gaseous Cr(CO)4(PMe3)⁺, quartet, cation of: tetracarbonyl(trimethylphosphine)chromium; ωB97X-D3(BJ) (remark: a ground state's spin is unsure); net atomic charge of chromium in the Hirshfeld scheme: 0.27 e; charge per CO ligand (Hirshfeld): 0.08 e; trimethylphosphine ligand Hirshfeld charge: 0.42 e; Hirshfeld spin population on the Cr atom: 2.56; spin population of each coordinated CO from Hirshfeld analysis: 0.09; Hirshfeld spin on the P(CH3)3 fragment: 0.08